Simulation summary

compound & space group & functional & volume [Å³ per atom] \\
\hline
CsInO2 & P63/mmc & r2SCAN & 17.0 \\
ThRuZn & Pnma & PBEsol & 19.1 \\